First-principles data

LC-ωPBE-D3(BJ)/SMD//B3LYP-D4 run on Ge–O bond cleavage in Ge(OH)3-OSi(OH)3 (a cluster model of SiGe oxide) by HCl in aqueous solution, 3 further explicit waters, etchant at 1 mol/L, its parts already together, associative path (remark: this method missed its lab check) finished: Gibbs energy of the reactant complex relative to the separated reactants (25 °C) = 5.9 kJ/mol, Gibbs energy of the first transition state relative to the separated reactants (Ge-Cl forms, 25 °C) = 18.7 kJ/mol, Gibbs energy of the first intermediate relative to the separated reactants (adduct, 25 °C) = 15.6 kJ/mol, Gibbs energy of the second transition state relative to the separated reactants (H transfer, 25 °C) = 21.4 kJ/mol, Gibbs energy of the second intermediate relative to the separated reactants (adduct, 25 °C) = 22.4 kJ/mol, Gibbs energy of the third transition state relative to the separated reactants (Ge-O breaks, 25 °C) = 30.4 kJ/mol